Simulation summary

We ran r2SCAN+rVV10 on monoclinic K3Y2USe6 (space group C2/m) and found that its m*h,a is 7.0 mₑ and its effective mass of holes in the b direction is 7.1 mₑ.